Calculated properties

According to rev-vdW-DF2//r2SCAN+rVV10, CrCp2 adsorbed on α-cristobalite SiO2(101) with 4.9 single silanols per nm² (intact molecule, surface coverage 0.61 nm^-2) (remark: the same calculation in r2SCAN+rVV10 missed its lab check) has an adsorption energy, negative when adsorption is favourable of -0.63 eV.